First-principles data

reaction RuCp2* → Ru(cyclo[CCHCHCHCH])(Cp)* + H* on Ru(10-15) precovered with 11.8 H per nm², 1.69 nm² cell by RPBE//rev-vdW-DF2 => E_TS − E(gas-phase reactant) 1.15 eV